First-principles data

With r2SCAN meta-GGA, we obtain for Sn3GaPd4Y2 (space group C222) an a-axis length of 6.156 Å, a lattice constant b of 6.191 Å and a c lattice constant of 10.89 Å.
With r2SCAN meta-GGA, we obtain for Cu3AgPt (space group I4mm) an a-axis length of 2.793 Å and a c lattice constant of 17.15 Å.
Calculations on Ga5InP2As4 (space group Cm) with r2SCAN meta-GGA yield an a-axis length of 14.89 Å, a lattice constant b of 3.990 Å and a c lattice constant of 9.564 Å.
Calculations on ordered Hf0.5Zr0.5TaGe (space group I4mm) with r2SCAN meta-GGA yield an a-axis length of 3.865 Å and a c lattice constant of 14.81 Å.
With r2SCAN meta-GGA, we obtain for Mo substituting for Ti in HfW2TiSi4 (space group Pm) (1 in 4) an a-axis length of 4.870 Å, a lattice constant b of 4.026 Å, a c lattice constant of 6.099 Å, a mean dopant–neighbour distance over the 7 closest atoms of 2.668 Å and a change in average atomic volume of -0.457 %.
With r2SCAN meta-GGA, we obtain for Co substituting for V (site 1 of 3) in V5S8 (space group C2/m) (1 in 10) an a-axis length of 11.17 Å, a lattice constant b of 6.732 Å, a c lattice constant of 7.957 Å, a mean dopant–neighbour distance over the 6 closest atoms of 2.395 Å and a change in average atomic volume of -0.935 %.
Calculations on tin at the silicon position (Sn_Si) (site 1 of 3) in pentatantalum trisilicide (Ta5Si3) (space group Fmmm) (1 in 12) with r2SCAN meta-GGA yield an a-axis length of 9.289 Å, a lattice constant b of 9.298 Å, a c lattice constant of 11.89 Å, a mean dopant–neighbour distance over the 10 closest atoms of 2.857 Å and a change in average atomic volume of 1.661 %.
With r2SCAN meta-GGA, we obtain for copper at the magnesium position (Cu_Mg) in magnesium pyrovanadate (Mg2V2O7) (space group C2/c) (1 in 8) an a-axis length of 7.537 Å, a lattice constant b of 8.248 Å, a c lattice constant of 10.12 Å, a mean dopant–neighbour distance over the 5 closest atoms of 2.000 Å and a change in average atomic volume of -0.015 %.